According to r²SCAN, GaBNP (P3m1) (at 4 GPa) (remark: without LO-TO splitting) has a maximum zone-center phonon frequency (no LO-TO splitting) of 891 cm-1.